According to HISS, LiVSi2O6 clinopyroxene [C2/c] has a theoretical band gap of 4.66 eV.